Ba2TiCrO6 (P3m1) by PBE+U → a-axis length 5.728 Å, lattice constant c 14.06 Å
GeSi3 (R3m, #160) by GW (G₀W₀@PBE) → theoretical minimum direct energy gap 1.672 eV
BiMnO2S (P4mm, #99) by MACE-MPA-0 (machine-learned potential) (remark: doubtful: it relaxed to a cell whose proportions differ from the given one's by over 8%) → G_VRH 40.44 GPa, isotropic Young's modulus in the Voigt–Reuss–Hill (VRH) scheme 107.3 GPa, c11 191.4 GPa, c12 81.59 GPa, c13 71.06 GPa, c33 123.0 GPa
GeSn4SeTe4 (I4mm, #107) by PET-MAD-S 1.6 (machine-learned potential) → formation energy per atom -0.24 eV per atom
ScSnGeSbSe5 (P3m1), +1% biaxial strain in the (0001) plane by rVV10 → a-axis length 4.115 Å, lattice constant c 16.29 Å, density ρ 5.236 g/cm3, mean nearest-neighbour (NN) spacing 2.829 Å, shortest Ge nearest-neighbour distance 2.819 Å, largest Ge–ligand distance in the first coordination shell 2.978 Å
MgZnO2 (R-3m) by LDA (remark: doubtful: it includes the strain energy of another functional's geometry) → energy difference ΔE with respect to the Pmc21 phase -6.76 meV atom⁻¹
wurtzite beryllium selenide by LDA → V/N 16.5 Å³/atom
alpha-molybdenum disilicide (I4/mmm, #139), ε_[001] = +1.2%, uniaxial by PBE → average DOS within approximately ±0.2 eV of the Fermi level 0.094 states/eV per atom, E_strain 2.608 meV atom⁻¹, longitudinal stress in uniaxial tension (+) or compression (−) 5.244 GPa
Pt2AgZn (Pmmm, #47), +2% (100) biaxial strain by PET-MAD-S 1.6 (machine-learned potential) → wavenumber of the lowest-lying optical phonon at the Brillouin zone centre (negative if imaginary) 67.75 cm⁻¹
LuScTi2O7 (C2/c, #15) by SevenNet-l3i5 (machine-learned potential) → transverse sound velocity vt of the polycrystalline aggregate 3.083 km s⁻¹, Debye temperature from elastic constants 429.1 K
LaAlO3 (P3m1) by r2SCAN+rVV10 → theoretical minimum direct energy gap 3.335 eV; vs experiment: LaAlO3 (perovskite, R-3c): band gap 5.6 eV
CsReS4 (I41/amd) by MACE-MPA-0 (machine-learned potential) → compression modulus 13 GPa
CdSnO2 (P2_1/m, #11), pressure: 3 GPa by vdW-DF-cx → V/N 16.3 Å³/atom
Zr2SnPtTe8, 2D form by PBE → vacuum work function 4.89 eV
Au4AsF (P-43m, #215) by PET-MAD-S 1.6 (machine-learned potential) (remark: doubtful: the cell is unstable against strain in DFT) → c11 54.78 GPa, c12 64.89 GPa, c44 -10.81 GPa
trigonal tellurium (P3_121, #152), pressure: 2 GPa by r2SCAN+rVV10+SOC → wavenumber of the lowest-lying optical phonon at the Brillouin zone centre (negative if imaginary) 87.64 cm⁻¹